First-principles data

* substitutional F on the O site in amorphous Ga-Zn-O (Ga:Zn = 1:5), charge state +1, fluoride ion, F–Zn bond lengths 2.04, 2.13 and 2.15 Å: r²SCAN (remark: a learned potential made the glass) highest harmonic frequency from a partial Hessian of the defect atoms only 317 cm⁻¹, q<sub>Bader</sub> of that F -0.79 e